Computed values

Q: What does rev-vdW-DF2 give for Sc_Ti in Ti(0001) (site depth 4.5 Å) (remark: magnetic, but relaxed without spin)?
A: The signed vertical distance of Sc above the clean slab's top atoms is -4.49 Å, the Sc off-centering distance is 0.04 Å, the shortest Sc–Ti distance is 2.91 Å, the q_Bader(Sc) is 0.89 e and the largest shift in a host atom's position is 0.12 Å.